Simulation summary

1. Li$_{2}$Mg (#227), (001) in-plane biaxial strain of +2%, no out-of-plane cell relaxation: MEAM (force field) ΔE vs. the undeformed cell 2.066 meV/atom, mean biaxial stress (tension positive) 0.755 GPa